Computed values

quartz (silicon dioxide) (space group P3_221), gallium–arsenic defect pair (Ga_Si–As_Si), defect charge of 0 by r2SCAN meta-GGA => net Bader charge of one oxygen atom located 4.6 Å from the centre of the defect -1.63 e